Within PBEsol, Mn5 cluster on Ti(0001) (most favorable adsorption geometry found, cluster unreacted with the surface) (remark: the same calculation in r2SCAN+rVV10 missed its lab check; includes a change of the slab's own moment; a larger cell may hold a lower, longer shape; rests on an intact structure that is metastable against reacting with the surface; the program warned about an electronic state; the slab's magnetism may be an artefact) is found to have an E_detach (one atom to an isolated adatom) of 0.55 eV.
Within PBEsol, Ti3 cluster on Rh(111) (most favorable adsorption geometry found, cluster unreacted with the surface) (remark: the same calculation in r2SCAN+rVV10 missed its lab check; rests on an intact structure that is metastable against reacting with the surface) is found to have an E_detach (one atom to an isolated adatom) of -0.41 eV.
Sn_4/C54-TiSi2(001) (bare) (most favorable adsorption geometry found, cluster unreacted with the surface) was studied in RPBE (remark: the same calculation in r2SCAN+rVV10 missed its lab check; rests on an intact structure that is metastable against reacting with the surface; the thin slab distorts; the surface is metastable, as it has a lower form), where its E_detach (one atom to an isolated adatom) equals -0.08 eV.
Within rev-vdW-DF2, a cluster of 4 nickel atoms on hydroxylated monoclinic HfO2(-111) with terminal and bridging OH densities of 2.3 and 2.3 per nm² (most favorable adsorption geometry found, cluster unreacted with the surface) (remark: the same calculation in r2SCAN+rVV10 missed its lab check; rests on an intact structure that is metastable against reacting with the surface) is found to have an E_detach (one atom to an isolated adatom) of 0.89 eV.
Within rev-vdW-DF2, Zn_4 on unpassivated Si(100) p(2×2) (buckled-dimer reconstruction) (most favorable adsorption geometry found, cluster unreacted with the surface) (remark: the same calculation in r2SCAN+rVV10 missed its lab check; may include a change of the surface itself) is found to have an E_detach (one atom to an isolated adatom) of 0.15 eV.
Within PBEsol, a 5-atom Mg nanocluster on the (101) face of α-cristobalite SiO2 carrying 2.4 Me3SiO groups/nm² and 2.4 OH groups/nm² (most favorable adsorption geometry found, cluster unreacted with the surface) (remark: the same calculation in r2SCAN+rVV10 missed its lab check; an atom lies within the surface; may include a change of the surface itself; includes the cost of raising sunken adatoms to the surface; includes a change of depth between the clusters; rests on an intact structure that is metastable against reacting with the surface) is found to have an E_detach (one atom to an isolated adatom) of 0.50 eV.
a 6-atom W cluster on monolayer WS2 (lowest form found, unreacted with the surface) was studied in r2SCAN+rVV10 (remark: this method missed its lab check; the intact adatom is only metastable; rests on an intact structure that is metastable against reacting with the surface), where its E_detach (one atom to an isolated adatom) equals 5.48 eV.